4H-silicon carbide, defect pair of Sc substituting for Si and vanadium substituting for Si, 4H polytype, charge -1, spin 1/2, on the quasi-cubic site of Si and the quasi-cubic site of Si, about C1 symmetry, nucleus: C with 2 Si at 1.82 to 1.83 Å, 1 V at 1.88 Å and 1 Sc at 2.12 Å, 1.88 Å from the atom with the most spin by HSE06 -> ¹³C hyperfine A-tensor eigenvalue closest to zero -20.9 MHz, principal ¹³C hyperfine coupling constant of intermediate magnitude -21.8 MHz, largest-magnitude principal value of the ¹³C hyperfine tensor -33.7 MHz, core-polarization correction to the ¹³C Fermi-contact hyperfine coupling 6.01 MHz
C [Fd-3m], Fe on C's site, charge -1, spin 1/2, about C3v symmetry, nucleus: C with 4 C at 1.49 to 1.55 Å, 2.64 Å from the atom with the most spin, mean of 3 alike by HSE06 -> ¹³C hyperfine A-tensor eigenvalue closest to zero 14.8 MHz, principal ¹³C hyperfine coupling constant of intermediate magnitude 15.3 MHz, largest-magnitude principal value of the ¹³C hyperfine tensor 20.7 MHz, core-polarization correction to the ¹³C Fermi-contact hyperfine coupling -1.11 MHz